Simulation summary

Compound	Space group	System	Theory	Result	experiment
hexagonal Ti4ZnInO2	P-6m2, hexagonal	-	DFT-HSE06	energy of formation -1.3 eV per atom	-
tetragonal ordered Pt4PdZn0.5Hg0.5	I4/mmm, tetragonal	-	DFT-PBEsol	density of states within about 0.4 eV of the Fermi level 1.146 states/eV per atom; shear modulus (Hill average) 58.89 GPa; Young's modulus (Hill average) 163.2 GPa; elastic constant C11 283.4 GPa; elastic constant C12 224.8 GPa; elastic constant C13 205.7 GPa	-
orthorhombic La2AlSi	Amm2, orthorhombic	-	RPA@r2SCAN	energy of formation -0.6 eV per atom	-
rock-salt SrO	Fm-3m	-2.4% uniaxial strain along [111], other dimensions held	M05	computed smallest direct gap 6.124 eV	unstrained SrO (NaCl type, Fm-3m): smallest direct gap 5.79 eV (single crystal, 2 K, direct gap at X point)
Ru2NiPdP2	P-4m2	-	DFT-HSE06	computed band gap 0.0 eV	-
tetragonal TiCoAl5	P4/mmm, tetragonal	-	DFT-r2SCAN	lattice constant a 4.029 Å; lattice constant c 6.496 Å; density 3.806 g/cm³; mean distance to the nearest neighbour 2.513 Å	-
tetragonal PdNiSn	P4_2/mmc, tetragonal	-	DFT-r2SCAN	density of states within about 0.2 eV of the Fermi level 0.519 states/eV per atom	-
orthorhombic HgZn2SeTe2	Imm2, orthorhombic	ε = +1% along [010], all other strain components zero	PET-MAD-S 1.6+D3(BJ) (machine-learned potential)	energy relative to the unstrained cell 0.721 meV/atom; uniaxial stress, positive in tension 0.812 GPa	-